First-principles data

Compound, Space group, Case, Functional, Result
HfZrTi2Pd4Cu4In4, I-42m, -, TASK, electronic DOS in a window of about ±0.4 eV centered on the Fermi energy 0.417 states/eV per atom
orthorhombic Ti2NbCo4Ge4, "Immm, #71", +1.5% biaxial strain in the (010) plane, LDA, electronic DOS in a window of about ±0.4 eV centered on the Fermi energy 0.807 states/eV per atom
rhombohedral MnRuRhGa, "R3m, #160", at 12 GPa, rMS-RPBEl, electronic DOS in a window of about ±0.4 eV centered on the Fermi energy 0.527 states/eV per atom; largest atomic spin magnetic moment 3.225 μB
trigonal SnMo3S2Se6, "P3m1, #156", -, r2SCAN+D3(BJ), electronic DOS in a window of about ±0.4 eV centered on the Fermi energy 0.177 states/eV per atom
tetragonal Ta2NbWCo8, "P-4m2, #115", -, GGA-PBEsol, electronic DOS in a window of about ±0.4 eV centered on the Fermi energy 1.517 states/eV per atom
V2Sn3Se10, P-3m1, at 2 GPa, HSE06+D3(BJ), electronic DOS in a window of about ±0.4 eV centered on the Fermi energy 0.190 states/eV per atom; spin polarization around the Fermi energy 86.53 %; largest atomic spin magnetic moment 1.356 μB
orthorhombic ZrAu2, "Cmmm, #65", -, rev-vdW-DF2, electronic DOS in a window of about ±0.4 eV centered on the Fermi energy 0.590 states/eV per atom
rhombohedral Pd8Ga6SnGe, "R3, #146", +1% biaxial strain in the (0001) plane, WC, electronic DOS in a window of about ±0.4 eV centered on the Fermi energy 0.221 states/eV per atom
VSb3S8, R-3m, -, rev-vdW-DF2, electronic DOS in a window of about ±0.4 eV centered on the Fermi energy 0.357 states/eV per atom; spin polarization around the Fermi energy 8.73 %; largest atomic spin magnetic moment 0.639 μB
monoclinic HfTi2Zn2Al2, "P2/m, #10", -, r2SCAN-L, electronic DOS in a window of about ±0.4 eV centered on the Fermi energy 0.719 states/eV per atom
cubic Zr3As4, "I-43d, #220", -0.8% uniaxial strain along [001], GGA-PBEsol, electronic DOS in a window of about ±0.4 eV centered on the Fermi energy 0.268 states/eV per atom; energy relative to the unstrained structure 0.751 meV/atom; applied uniaxial stress (σ > 0 for tension) -1.565 GPa
tetragonal NiPtAuZn, "P4/mmm, #123", spins ferromagnetic, PBEsol+SOC, electronic DOS in a window of about ±0.4 eV centered on the Fermi energy 0.946 states/eV per atom; largest atomic spin magnetic moment 0.151 μB; highest atom-resolved orbital moment mL in absolute value 0.008 μB